r2SCAN+rVV10 predicts that initially bare AlN(10-10), after adsorbing 3.2 HBr per nm² (0.93 nm² cell) (remark: from a provisional projection) has an initial mean ICOHP of intact Al–N backbonds, surface Al later bonded to 1 added Br of -6.41 eV and a back-bond strength as mean ICOHP after modification, intact Al–N bonds of surface Al bonded to 1 added Br of -5.53 eV.
r2SCAN+rVV10 gives a rearranged form of amorphous Si3N4 with NH2 and NH, after adsorbing 5.2 HCl per nm² (1.16 nm² cell) (remark: a rebuilt layer, which a real surface needn't reach; from a provisional projection; one patch of a glass that a learned potential made) an initial mean ICOHP of intact Si–N backbonds, surface Si later bonded to 1 added Cl of -8.11 eV and a back-bond strength as mean ICOHP after modification, intact Si–N bonds of surface Si bonded to 1 added Cl of -8.26 eV.